When the N dopant at the O site of amorphous Ga-Zn-O with cation ratio Ga:Zn = 1:5 (mean over 4 sites with 4 Zn around the replaced O) is calculated with HSE (remark: a learned potential made the glass; not checked against measurements, and a related check on crystals missed), the incorporation energy of ½N2 into the O vacancy (initial charge 0, final charge -1, Fermi energy at the CBM, negative if exothermic) is 0.18 eV and the incorporation energy of ½N2 into the O vacancy (initial charge +2, final charge -1, Fermi energy at the CBM, negative if exothermic) is -0.82 eV.